Computed values

LAK + Landauer transport run on C guest atom in an interstitial hole of the asymmetric 22° (10 9̄ 1̄ 7)/(5 1̄1 6 7) grain boundary of A3 (hcp) Ru, ML-potential energy ranking 31 of 101 (1 = lowest energy), solute loading 0.84 atoms per nm² (remark: the same calculation in r2SCAN missed its lab check on pure metals' clean boundaries; the solute changed the boundary's structure) finished: excess specific resistance relative to the clean boundary = -0.013 fΩ m², AR = 0.651 fΩ m², average electron reflection coefficient, incident from the (10 9̄ 1̄ 7) grain = 50.3 %, average electron reflection coefficient, incident from the (5 1̄1 6 7) grain = 51.5 %, area-normalized Landauer conductance = 0.7821 ×10¹⁵ S/m²
LAK + Landauer transport run on O at the Σ19 (116)[1-10] symmetric tilt grain boundary in bcc Mo, interstitial, 1.63 solute atoms per nm² (remark: the same calculation in r2SCAN missed its lab check on pure metals' clean boundaries; may not be converged) finished: excess specific resistance relative to the clean boundary = 0.071 fΩ m², AR = 0.968 fΩ m², mean electron reflectivity = 53.5 %, area-normalized Landauer conductance = 0.5529 ×10¹⁵ S/m²
r²SCAN + Landauer transport run on O at the Σ3 (111)[1-10] symmetric tilt grain boundary (coherent twin) in fcc Cu, interstitial, 3.01 solute atoms per nm² (remark: this method missed its lab check on pure metals' clean boundaries) finished: excess specific resistance relative to the clean boundary = 0.401 fΩ m², AR = 0.427 fΩ m², mean electron reflectivity = 32.3 %, area-normalized Landauer conductance = 0.7553 ×10¹⁵ S/m²